First-principles data

1. MgTeO4 (Pbcn, orthorhombic), temperature: 300: DFT-HSE06 lattice thermal conductivity along the c axis at 300 K (BTE, HSE06) 9.09 W/(m·K)
2. Cu2CdGeSeS3 (Cm, monoclinic), temperature: 300: DFT-HSE06 lattice thermal conductivity along the c axis at 300 K (BTE, HSE06) 4.17 W/(m·K)